DFT results

Formula; Space group; Method; Result; observed
Ca2Ag2Sn2Te5; P3m1, no. 156; r²SCAN; "ρ 5.82 g/cm^3; formation energy with respect to competing phases 22 meV/atom; cohesive energy per atom 3.33 eV per atom"; -
Tl2CdHfSe4; C2/c; r²SCAN+rVV10; "ρ 8.01 g/cm^3; formation energy with respect to competing phases 23 meV/atom; cohesive energy per atom 3.87 eV per atom"; -
Nb3Pd8In7; P4/mmm, no. 123; r²SCAN; "ρ 10.23 g/cm^3; formation energy with respect to competing phases 17 meV/atom; cohesive energy per atom 4.30 eV per atom; N(E_F) 0.43 per eV per atom"; -
hexagonal CdS; -; optB86b-vdW; ρ 4.74 g/cm^3; density 4.82 g/cm³ (300 K)
KMg2Cd2As3; R-3m, no. 166; r²SCAN; "ρ 4.34 g/cm^3; cohesive energy per atom 2.48 eV per atom"; -
BaAg2SnSb; I4mm, no. 107; PBEsol; "ρ 7.54 g/cm^3; N(E_F) 0.28 per eV per atom"; -
2H-MoSe2; P63/mmc; r²SCAN+rVV10; "ρ 6.81 g/cm^3; formation energy with respect to competing phases -241 meV/atom; cohesive energy per atom 4.56 eV per atom"; density 6.9 g/cm³ (hexagonal, 298 K), cohesive energy 4.55 eV per atom (heats of formation)
LiNbTe2; P-3m1, no. 164; r²SCAN; "ρ 6.11 g/cm^3; formation energy with respect to competing phases 124 meV/atom; cohesive energy per atom 3.81 eV per atom; N(E_F) 0.41 per eV per atom"; -
Ba(BH4)I; R3m, no. 160; r²SCAN; "ρ 3.61 g/cm^3; formation energy with respect to competing phases -5 meV/atom; cohesive energy per atom 3.51 eV per atom"; -
blue gold (AuIn2); -; r²SCAN; "ρ 9.99 g/cm^3; formation energy with respect to competing phases -60 meV/atom; cohesive energy per atom 3.05 eV per atom; N(E_F) 0.33 per eV per atom"; density 10.3 g/cm³
Ta9O21(PO4); I-4, no. 82; r²SCAN; "ρ 7.32 g/cm^3; formation energy with respect to competing phases -10 meV/atom; cohesive energy per atom 7.22 eV per atom"; -
TiNb; Pm-3m, no. 221; r²SCAN; "ρ 6.60 g/cm^3; cohesive energy per atom 5.47 eV per atom; N(E_F) 1.33 per eV per atom"; -
Ba2YBiO6; R-3, no. 148; r²SCAN; "ρ 7.00 g/cm^3; formation energy with respect to competing phases -92 meV/atom; cohesive energy per atom 5.43 eV per atom"; -
TaNS; R-3m, no. 166; r²SCAN; "ρ 7.80 g/cm^3; formation energy with respect to competing phases -62 meV/atom; cohesive energy per atom 6.43 eV per atom"; -
YRuP; Pnma, no. 62; BEEF-vdW; "ρ 7.10 g/cm^3; N(E_F) 0.49 per eV per atom"; -
Pd2PtIn; I4/mmm, no. 139; r²SCAN; "ρ 13.52 g/cm^3; cohesive energy per atom 4.54 eV per atom; N(E_F) 0.293 per eV per atom"; -
Na2BeVF6; Fm-3m, no. 225; r²SCAN+U; "ρ 3.37 g/cm^3; formation energy with respect to competing phases 144 meV/atom"; -
PbCr2Se4; P2/m, no. 10; r²SCAN; "ρ 6.15 g/cm^3; cohesive energy per atom 3.59 eV per atom; N(E_F) 0.015 per eV per atom"; -
LiScS2; I41/amd, no. 141; r²SCAN; "ρ 2.71 g/cm^3; formation energy with respect to competing phases 26 meV/atom; cohesive energy per atom 4.88 eV per atom"; -
YNiAs; P-6m2; r²SCAN; "ρ 6.75 g/cm^3; formation energy with respect to competing phases 44 meV/atom; cohesive energy per atom 5.05 eV per atom; N(E_F) 0.48 per eV per atom"; -
NdRu2BeC; Cmcm, no. 63; r²SCAN; "ρ 8.30 g/cm^3; formation energy with respect to competing phases 0 meV/atom; N(E_F) 0.51 per eV per atom"; -
Rb2H2TeSe; Pmc21, no. 26; r²SCAN+rVV10; "ρ 3.89 g/cm^3; formation energy with respect to competing phases 27 meV/atom; cohesive energy per atom 2.66 eV per atom"; -
Zr3AsSe3; P63/m; r²SCAN; "ρ 5.36 g/cm^3; formation energy with respect to competing phases 36 meV/atom; cohesive energy per atom 5.41 eV per atom; N(E_F) 0.62 per eV per atom"; -
ZnC2O4; P21/c; r²SCAN+rVV10; "ρ 3.62 g/cm^3; formation energy with respect to competing phases 85 meV/atom; cohesive energy per atom 5.44 eV per atom"; -
SrBrO2(ClO2); Cm, no. 8; r²SCAN; "ρ 3.73 g/cm^3; formation energy with respect to competing phases 316 meV/atom; cohesive energy per atom 3.09 eV per atom"; -
Rh2Si; Fm-3m, no. 225; r²SCAN; "ρ 8.98 g/cm^3; cohesive energy per atom 5.93 eV per atom; N(E_F) 0.583 per eV per atom"; Rh2Si (PbCl2 type, Pnma): density 9.899 g/cm³ (X-ray density)
YCd2AuS4; P-3m1; r²SCAN+rVV10; "ρ 5.16 g/cm^3; cohesive energy per atom 4.03 eV per atom"; -
OsB2; P63/mmc, no. 194; r²SCAN; "ρ 12.98 g/cm^3; cohesive energy per atom 7.05 eV per atom; N(E_F) 0.312 per eV per atom"; OsB2 (orthorhombic, Pmmn): density 12.83 g/cm³ (theoretical density)
Y4NiCu3Si4; Pm; r²SCAN; "ρ 5.61 g/cm^3; formation energy with respect to competing phases 31 meV/atom; cohesive energy per atom 5.02 eV per atom; N(E_F) 0.30 per eV per atom"; -
ThIrP; I41md; r²SCAN; "ρ 12.57 g/cm^3; formation energy with respect to competing phases -78 meV/atom; cohesive energy per atom 6.89 eV per atom; N(E_F) 0.53 per eV per atom"; -
Nb2Ni; I4/mcm, no. 140; r²SCAN; "ρ 8.69 g/cm^3; formation energy with respect to competing phases -18 meV/atom; cohesive energy per atom 6.01 eV per atom; N(E_F) 1.18 per eV per atom"; -
Na3Hg3Pb2Sb; P63/mcm, no. 193; r²SCAN; "ρ 8.38 g/cm^3; cohesive energy per atom 1.62 eV per atom; N(E_F) 0.281 per eV per atom"; -